ωB97M-V//ωB97X-D3(BJ) run on the gas-phase dissociative ionization e⁻ + CH2Cl → CHCl⁺ + H + 2 e⁻ (remark: not checked against measurements) finished: thermodynamic threshold energy at 0 K = 13.44 eV
B2GP-PLYP-D3(BJ)//ωB97X-D3(BJ) run on gas-phase ion-pair formation e⁻ + TaCl2(OEt) → TaCl2⁻ + OEt⁺ (rearranged) + e⁻ (remark: not checked against measurements; a ground state's spin is unsure) finished: thermodynamic threshold energy at 0 K = 9.94 eV
B2GP-PLYP-D3(BJ)//ωB97X-D3(BJ) run on the gas-phase dissociative electron attachment e⁻ + Ta(allyl)Cl4 → TaCl4 + allyl⁻ (remark: not checked against measurements) finished: thermodynamic threshold energy at 0 K = 1.61 eV
PBE0-D3(BJ)//ωB97X-D3(BJ) run on gas-phase dissociative electron attachment e⁻ + YMe → Y + CH3⁻ (remark: not checked against measurements; an atom's spin-orbit lowering may be too small) finished: thermodynamic threshold energy at 0 K = 2.83 eV
ωB97M-V//ωB97X-D3(BJ) run on gas-phase dissociative electron attachment e⁻ + CoCl(tmeda) → Co(tmeda) + Cl⁻, tmeda: tetramethylethylenediamine (remark: not checked against measurements; a ground state's spin is unsure) finished: thermodynamic threshold energy at 0 K = 1.63 eV
B2GP-PLYP-D3(BJ)//ωB97X-D3(BJ) run on gas-phase dissociative electron attachment e⁻ + NHMe → CH2=NH + H⁻, parent molecule: methylaminyl radical (remark: not checked against measurements) finished: thermodynamic threshold energy at 0 K = 0.78 eV
ωB97M-V//ωB97X-D3(BJ) run on H⁺ + CF₃CFCF + 2e⁻ channel in electron ionization of gaseous CF₃CF=CHF, parent molecule: (Z)-1,2,3,3,3-pentafluoropropene finished: thermodynamic threshold energy at 0 K = 18.44 eV
r2SCAN-D4//ωB97X-D3(BJ) run on gas-phase dissociative electron attachment e⁻ + SiHEt3 → SiHEt2⁻ + C2H5 (remark: not checked against measurements) finished: thermodynamic threshold energy at 0 K = 2.46 eV
ωB97M-V//ωB97X-D3(BJ) run on gas-phase electron–MnI₃ collision process yielding the MnI₂⁺ fragment ion, a neutral I atom and 2 free electrons (remark: not checked against measurements; includes a large, rough spin-orbit shift; spin-contaminated) finished: thermodynamic threshold energy at 0 K = 10.21 eV
ωB97M-V//ωB97X-D3(BJ) run on electron-impact dissociative attachment of IrFCl₃ gas forming IrCl₃ and F⁻ (remark: not checked against measurements) finished: thermodynamic threshold energy at 0 K = -0.29 eV
B2GP-PLYP-D3(BJ)//ωB97X-D3(BJ) run on gas-phase dissociative ionization e⁻ + GeF4(NMe3) → GeF3(NMe3) + F⁺ + 2 e⁻ (remark: not checked against measurements) finished: thermodynamic threshold energy at 0 K = 22.66 eV
r2SCAN-D4//ωB97X-D3(BJ) run on electron-impact dissociative attachment of MgFCl gas forming MgF and Cl⁻ (remark: not checked against measurements) finished: thermodynamic threshold energy at 0 K = 1.10 eV
B2GP-PLYP-D3(BJ)//ωB97X-D3(BJ) run on gas-phase reaction e + C₆F₆ → C₆F₅ + F⁺ + 2e, parent molecule: hexafluorobenzene (remark: this method's mean absolute error is over its lab check's limit) finished: thermodynamic threshold energy at 0 K = 22.58 eV
ωB97M-V//ωB97X-D3(BJ) run on the gas-phase ion-pair formation e⁻ + AsH2(SH) → AsH2⁺ + SH⁻ + e⁻ (remark: not checked against measurements) finished: thermodynamic threshold energy at 0 K = 9.58 eV
ωB97M-V//ωB97X-D3(BJ) run on dissociative electron attachment to gas-phase CHF₂OCH₃ forming OCH₃⁻ and CHF₂, parent molecule: difluoromethyl methyl ether (remark: not checked against measurements) finished: thermodynamic threshold energy at 0 K = 2.82 eV
B2GP-PLYP-D3(BJ)//ωB97X-D3(BJ) run on gas-phase CH₂F⁺ production via e⁻ + C₂H₅F → CH₂F⁺ + CH₃ + 2e⁻, parent molecule: fluoroethane (remark: this method's mean absolute error is over its lab check's limit) finished: thermodynamic threshold energy at 0 K = 12.84 eV
PBE0-D3(BJ)//ωB97X-D3(BJ) run on Br⁻ + TaBr₄⁺ ion-pair channel of gas-phase TaBr₅ under electron impact (remark: not checked against measurements) finished: thermodynamic threshold energy at 0 K = 6.50 eV
PBE0-D3(BJ)//ωB97X-D3(BJ) run on gas-phase dissociative electron attachment e⁻ + Mo(NtBu)(NH2)2 → Mo(NtBu)(NH2) + NH2⁻ (remark: not checked against measurements; a ground state's spin is unsure) finished: thermodynamic threshold energy at 0 K = 2.67 eV
ωB97M-V//ωB97X-D3(BJ) run on gas-phase ion-pair formation e⁻ + Co(acac) → Co⁺ + acac⁻ + e⁻, acac: acetylacetonato (remark: not checked against measurements) finished: thermodynamic threshold energy at 0 K = 8.43 eV
B2GP-PLYP-D3(BJ)//ωB97X-D3(BJ) run on dissociative electron attachment to gas-phase C₂H₅I yielding CH₃CHI⁻ + H, parent molecule: iodoethane (remark: not checked against measurements) finished: thermodynamic threshold energy at 0 K = 3.27 eV
r2SCAN-D4//ωB97X-D3(BJ) run on the gas-phase dissociative ionization e⁻ + Sn(OMe) → Sn⁺ + OCH3 + 2 e⁻ (remark: not checked against measurements) finished: thermodynamic threshold energy at 0 K = 10.30 eV
PBE0-D3(BJ)//ωB97X-D3(BJ) run on the gas-phase dissociative ionization e⁻ + TaCl(OMe) → TaCl⁺ + OCH3 + 2 e⁻ (remark: not checked against measurements; a ground state's spin is unsure) finished: thermodynamic threshold energy at 0 K = 12.62 eV
B2GP-PLYP-D3(BJ)//ωB97X-D3(BJ) run on gas-phase dissociative ionization e⁻ + NHiPr → iPr⁺ + NH + 2 e⁻, parent molecule: isopropylaminyl radical (remark: not checked against measurements) finished: thermodynamic threshold energy at 0 K = 10.55 eV
PBE0-D3(BJ)//ωB97X-D3(BJ) run on the gas-phase dissociative ionization e⁻ + Co(MeCp)2 → Co(MeCp)⁺ + MeCp + 2 e⁻ (remark: not checked against measurements) finished: thermodynamic threshold energy at 0 K = 10.02 eV